DFT results

TASK on r2SCAN geometries predicts that Ti-doped Zn2SnO4 (P4122), 12.5% Ti_Sn, 1.5×10²¹ cm⁻³ (neutral dopants in a periodic supercell, undoped r2SCAN lattice parameters, without SOC) (remark: not checked against measurements) has a shift of the valence band maximum on doping, referenced to the host atomic cores of -0.007 eV, a VBM spectral weight of 98 %, a Ti-projected weight of the valence-band edge of 0.1 %, an energy shift of the bottom of the conduction band on doping, with the cores of the host atoms lined up of 0.165 eV, a spectral weight retained by the conduction band edge of 95 % and a CBM weight on Ti of 0.8 %. TASK on r2SCAN geometries predicts that InAlP2, P-4m2 phase, with 1.56% of P replaced by Se (3.4 × 10^20 cm^-3) (ordered alloy, periodic dopants in charge state q = 0, undoped lattice parameters from r2SCAN, w/o SOC) (remark: not checked against measurements) has a shift of the valence band maximum on doping, referenced to the host atomic cores of -0.024 eV, a VBM spectral weight of 98 %, a Se-projected weight of the valence-band edge of 0.5 %, an energy shift of the bottom of the conduction band on doping, with the cores of the host atoms lined up of -0.048 eV, a spectral weight retained by the conduction band edge of 88 % and a CBM weight on Se of 2.3 %. HSE06 on r2SCAN geometries gives P-4m2 GaAlAs2 doped with 1.4×10²¹ cm⁻³ Zn (12.5% of the Al sites) (ordered alloy, periodic dopants in charge state q = 0, undoped lattice parameters from r2SCAN, w/o SOC) (remark: not checked against measurements) a shift of the valence band maximum on doping, referenced to the host atomic cores of 0.167 eV, a VBM spectral weight of 95 %, a Zn-projected weight of the valence-band edge of 3.1 %, an energy shift of the bottom of the conduction band on doping, with the cores of the host atoms lined up of 0.065 eV, a spectral weight retained by the conduction band edge of 99 % and a CBM weight on Zn of 0.6 %. LAK on r2SCAN geometries gives MgZnO2 (Pmc2₁) with 6.25% Mo substitution for Zn (1.3×10²¹ cm⁻³) (ordered alloy, periodic array of neutral dopants, at the undoped r2SCAN lattice, site symmetry 1, no spin-orbit coupling) (remark: not checked against measurements; another form is close in energy, and other methods may prefer it; its carriers are neither clearly free nor bound) a shift of the valence band maximum on doping, referenced to the host atomic cores of -0.055 eV, a VBM spectral weight of 90 %, a Mo-projected weight of the valence-band edge of 0.2 % and a VBM exchange splitting ΔEex (minority − majority) of 0.015 eV. HSE06 on r2SCAN geometries gives rutile GeO2 (P42/mnm) with Hf on 4.17% of the Ge sites (1.5×10²¹ cm⁻³) (periodic array of neutral dopants, at the undoped r2SCAN lattice, no spin-orbit coupling) (remark: not checked against measurements) a shift of the valence band maximum on doping, referenced to the host atomic cores of -0.007 eV, a VBM spectral weight of 99 %, a Hf-projected weight of the valence-band edge of 0.1 %, an energy shift of the bottom of the conduction band on doping, with the cores of the host atoms lined up of 0.212 eV, a spectral weight retained by the conduction band edge of 94 % and a CBM weight on Hf of 0.5 %. TASK on r2SCAN geometries gives heavily bismuth-doped GaN (P63mc, 6.25% of the nitrogen replaced, 2.7×10²¹ dopant atoms/cm³) (neutral dopants in a periodic supercell, undoped r2SCAN lattice parameters, without SOC) (remark: not checked against measurements) a shift of the valence band maximum on doping, referenced to the host atomic cores of -0.198 eV, a VBM spectral weight of 63 %, a Bi-projected weight of the valence-band edge of 0.7 %, an energy shift of the bottom of the conduction band on doping, with the cores of the host atoms lined up of -0.191 eV, a spectral weight retained by the conduction band edge of 76 % and a CBM weight on Bi of 0.7 %. r2SCAN on r2SCAN+rVV10 geometries predicts that 2H-MoSe2 (space group P63/mmc) with Fe replacing 4.17% of the Mo atoms (6.7×10²⁰ cm⁻³) (bulk layered host, neutral dopants in periodic supercell geometry, lattice held at undoped r2SCAN+rVV10 values, site sym. mm2, w/o SOC) (remark: not checked against measurements; another form is close in energy, and other methods may prefer it) has a shift of the valence band maximum on doping, referenced to the host atomic cores of 0.031 eV, a VBM spectral weight of 62 %, a Fe-projected weight of the valence-band edge of 6.7 %, a VBM exchange splitting ΔEex (minority − majority) of -0.076 eV, an energy shift of the bottom of the conduction band on doping, with the cores of the host atoms lined up of -0.006 eV and a spectral weight retained by the conduction band edge of 77 %. r²SCAN predicts that Sb-doped MgZnO2 (Pmc2₁) with 3.12% of the Mg sites replaced by Sb (6.6×10²⁰ cm⁻³) (ordered alloy, periodic dopants in charge state q = 0, undoped lattice parameters from r2SCAN, w/o SOC) (remark: not checked against measurements) has a shift of the valence band maximum on doping, referenced to the host atomic cores of -0.001 eV, a VBM spectral weight of 91 %, a Sb-projected weight of the valence-band edge of 0.0 %, an energy shift of the bottom of the conduction band on doping, with the cores of the host atoms lined up of 0.147 eV, a spectral weight retained by the conduction band edge of 88 % and a CBM weight on Sb of 5.1 %. r2SCAN on r2SCAN+rVV10 geometries gives 2H-MoTe2 (space group P63/mmc) doped with 1.6×10²¹ cm⁻³ bromine occupying 6.25% of the tellurium sites (bulk layered crystal, periodic neutral dopants, undoped r2SCAN+rVV10 lattice, site symmetry m, no SOC) (remark: not checked against measurements; another form is close in energy, and other methods may prefer it; its carriers are neither clearly free nor bound) a shift of the valence band maximum on doping, referenced to the host atomic cores of -0.059 eV, a VBM spectral weight of 95 %, a Br-projected weight of the valence-band edge of 0.5 % and a VBM exchange splitting ΔEex (minority − majority) of 0.077 eV. HSE06 on r2SCAN geometries predicts that InP (F-43m) with F on 3.12% of the P sites (6.1×10²⁰ cm⁻³) (periodic array of neutral dopants, at the undoped r2SCAN+rVV10 lattice, site symmetry mm2, no spin-orbit coupling) (remark: not checked against measurements; another form is close in energy, and other methods may prefer it) has a shift of the valence band maximum on doping, referenced to the host atomic cores of -0.063 eV, a VBM spectral weight of 88 %, a F-projected weight of the valence-band edge of 0.3 %, an energy shift of the bottom of the conduction band on doping, with the cores of the host atoms lined up of 0.168 eV, a spectral weight retained by the conduction band edge of 82 % and a CBM weight on F of 0.1 %. r²SCAN gives AlSb (F-43m) with C replacing 1.56% of the Sb atoms (2.7×10²⁰ cm⁻³) (regular array of uncharged dopant atoms, r2SCAN+rVV10-optimized cell of the undoped host, spin-orbit effects omitted) (remark: not checked against measurements) a shift of the valence band maximum on doping, referenced to the host atomic cores of 0.025 eV, a VBM spectral weight of 98 %, a C-projected weight of the valence-band edge of 0.4 %, an energy shift of the bottom of the conduction band on doping, with the cores of the host atoms lined up of -0.012 eV, a spectral weight retained by the conduction band edge of 75 % and a CBM weight on C of 3.7 %. HSE06 on r2SCAN geometries predicts that crystalline BP (F-43m) containing 3.12 Si_P impurities per hundred P sites (1.3×10²¹ cm⁻³) (neutral dopants in a periodic supercell, undoped r2SCAN lattice parameters, without SOC) (remark: not checked against measurements) has a shift of the valence band maximum on doping, referenced to the host atomic cores of 0.202 eV, a VBM spectral weight of 95 %, a Si-projected weight of the valence-band edge of 3.5 %, an energy shift of the bottom of the conduction band on doping, with the cores of the host atoms lined up of 0.070 eV, a spectral weight retained by the conduction band edge of 99 % and a CBM weight on Si of 1.0 %. TASK on r2SCAN geometries gives InSb (F-43m) with Te replacing 6.25% of the Sb atoms (9.0×10²⁰ cm⁻³) (regular array of uncharged dopant atoms, r2SCAN+rVV10-optimized cell of the undoped host, spin-orbit effects omitted) (remark: not checked against measurements) a shift of the valence band maximum on doping, referenced to the host atomic cores of -0.123 eV, a VBM spectral weight of 97 %, a Te-projected weight of the valence-band edge of 3.0 %, an energy shift of the bottom of the conduction band on doping, with the cores of the host atoms lined up of -0.129 eV, a spectral weight retained by the conduction band edge of 99 % and a CBM weight on Te of 2.5 %. HSE06 on r2SCAN geometries predicts that 4H-SiC (P63mc) with Pb on 6.25% of the C sites (3.0×10²¹ cm⁻³) (periodic array of neutral dopants, site beside 4 Si (hexagonal), at the undoped r2SCAN lattice, site symmetry 3m, no spin-orbit coupling) (remark: not checked against measurements; the structure may be peculiar to so small a cell; another form is close in energy, and other methods may prefer it; the doped cell is a semimetal) has a shift of the valence band maximum on doping, referenced to the host atomic cores of -0.354 eV, a VBM spectral weight of 70 % and a Pb-projected weight of the valence-band edge of 0.4 %. HSE06 on r2SCAN geometries predicts that InN:C (P6₃mc) with [C] = 8.9×10²⁰ cm⁻³ (2.78% of In sites) (neutral-dopant supercell, cell held at the pristine r2SCAN lattice, mirror-only site symmetry, spin-orbit coupling omitted) (remark: not checked against measurements) has a shift of the valence band maximum on doping, referenced to the host atomic cores of -0.043 eV, a VBM spectral weight of 73 %, a C-projected weight of the valence-band edge of 0.1 %, an energy shift of the bottom of the conduction band on doping, with the cores of the host atoms lined up of -0.103 eV, a spectral weight retained by the conduction band edge of 80 % and a CBM weight on C of 0.4 %. r²SCAN gives heavily doped InGaZnO4 (R3m) in which 1.4×10²¹ tellurium atoms per cm³ replace 11.1% of the indium atoms (Ga and Zn ordered into separate layers, periodic C1h impurity centers in the neutral charge state, lattice vectors from r2SCAN before doping, SOC off) (remark: not checked against measurements; another form is close in energy, and other methods may prefer it) a shift of the valence band maximum on doping, referenced to the host atomic cores of 0.032 eV, a VBM spectral weight of 99 %, a Te-projected weight of the valence-band edge of 0.0 %, an energy shift of the bottom of the conduction band on doping, with the cores of the host atoms lined up of 0.349 eV, a spectral weight retained by the conduction band edge of 68 % and a CBM weight on Te of 8.9 %.